DFT results

La₄CuNiO₈ [#65] / DFT (r2SCAN) (remark: doubtful) / DOS near EF (about ±0.4 eV) 0.252 states/eV per atom / spin polarisation in the vicinity of the Fermi level -74.35 %
ZrSSe [#187], Se-site Sb (Sb_Se), 1/8 substitution / DFT-LDA / DOS near EF (about ±0.4 eV) 0.501 states/eV per atom
CoNiSi₄ [#166], neutral Si-on-Co antisite defect (Si_Co), simulation box of 24 atoms / DFT (PBEsol) / DOS near EF (about ±0.4 eV) 0.263 states/eV per atom
SnGe2Sb2Te6 [Cm], neutral Sb interstitial, 33-atom cell / DFT-LDA (remark: doubtful) / DOS near EF (about ±0.4 eV) 0.371 states/eV per atom
Si₅C₃SnGe [#8] / DFT-LDA / DOS near EF (about ±0.4 eV) 0.197 states/eV per atom
Hf2SSe2Te, Nb substituting for Hf (next to 2 S, 2 Se and 2 Te) in a sheet, 12.5% Nb / DFT (r2SCAN) / DOS near EF (about ±0.4 eV) 0.300 states/eV per atom
Pt₂In₃Sn [#160], In-site Ag (Ag_In) (site 1 of 3), 16.7% Ag doping / DFT (PBE) / DOS near EF (about ±0.4 eV) 0.378 states/eV per atom
Bi₂O₂Te [#139], O-site P (P_O), 25% P doping / DFT (PBE) (remark: doubtful) / DOS near EF (about ±0.4 eV) 0.394 states/eV per atom
rock-salt TiN, N-site O (O_N), 25% O doping / DFT (r2SCAN) / DOS near EF (about ±0.4 eV) 0.477 states/eV per atom
TiHfCN [#160], neutral N-site vacancy (V_N) (next to 3 Hf and 3 Ti), simulation box of 32 atoms / DFT (PBE) / DOS near EF (about ±0.4 eV) 0.274 states/eV per atom
bilayer iridate Sr₃Ir₂O₇ [#68], neutral Ir-site vacancy (V_Ir), simulation box of 48 atoms / DFT (PBEsol) (remark: doubtful) / DOS near EF (about ±0.4 eV) 0.599 states/eV per atom
Mg₅Al₃ [#38], Al-site Pb (Pb_Al) (site 2 of 3), 1/24 substitution / DFT (PBE) / DOS near EF (about ±0.4 eV) 0.433 states/eV per atom
Hf2ZrTiN4 [P2/m], W substituting for Ti, 1 in 4 / DFT (PBEsol) / DOS near EF (about ±0.4 eV) 0.351 states/eV per atom
Pt₃TeSe₅ [#156], Pt-site Al (Al_Pt) (site 2 of 3), 1/12 substitution / r2SCAN+D3(BJ) / DOS near EF (about ±0.4 eV) 0.181 states/eV per atom
LiAg7 [Fm-3m], In substituting for Ag (next to 12 Ag), 14.3% In / DFT (PBE) (remark: doubtful) / DOS near EF (about ±0.4 eV) 0.230 states/eV per atom
MoRe [R-3m], neutral Mo vacancy, 32-atom cell / DFT (PBE) / DOS near EF (about ±0.4 eV) 1.000 states/eV per atom
W [#229], neutral W vacancy (V_W), simulation box of 32 atoms / DFT (PBE) / DOS near EF (about ±0.4 eV) 0.480 states/eV per atom
IrCu₄Al₅ [#83], neutral Cu-site vacancy (V_Cu), simulation box of 30 atoms / DFT (PBEsol) / DOS near EF (about ±0.4 eV) 0.249 states/eV per atom
HfTiSbP [P63mc], As substituting for P, 1 in 8 / DFT (PBE) / DOS near EF (about ±0.4 eV) 0.378 states/eV per atom
rock-salt HfN, N-site O (O_N), 1/16 substitution / rev-vdW-DF2 / DOS near EF (about ±0.4 eV) 0.302 states/eV per atom
AgCu₂Sn [#11], Cu-site Fe (Fe_Cu) (next to 2 Ag, 6 Cu and 4 Sn), 12.5% Fe doping / RPBE / DOS near EF (about ±0.4 eV) 0.371 states/eV per atom / spin polarisation in the vicinity of the Fermi level -28.61 % / total spin magnetic moment of the cell 2.362 μ_B / largest local spin magnetic moment μ_spin 2.153 μ_B
W3MoSi8 [P2/m], Nb substituting for W (site 1 of 2), 1 in 6 / DFT (r2SCAN) / DOS near EF (about ±0.4 eV) 0.167 states/eV per atom
211 MAX phase Ti₂AlC, neutral C-site vacancy (V_C), simulation box of 32 atoms / DFT (PBEsol) / DOS near EF (about ±0.4 eV) 0.492 states/eV per atom
Co₃S₄ [#227] / r2SCAN+rVV10 / DOS near EF (about ±0.4 eV) 0.631 states/eV per atom